Calculated properties

(101)-oriented alpha-cristobalite SiO2 with 4.9 Q3 Si-OH surface sites per nm², band of the Hf-O stretch of OH bonded to Hf (the higher in wavenumber of 2 such; one mode per cell) at the reacting site after the step O-HfCl2(OH)* + H2O → O-HfCl(OH)2* + HCl (earlier: HfCl4 binds at O-H and loses Cl as HCl, then H2O replaces the grafted group's Cl with OH, releasing HCl), 1.6 nm² surface cell by PBEsol (remark: not checked against measurements; the product may have lower forms; less sure, as it couples to atoms that were held; rough, from few k-points) => I_IR per cell (in-plane, x + y) 180 km/mol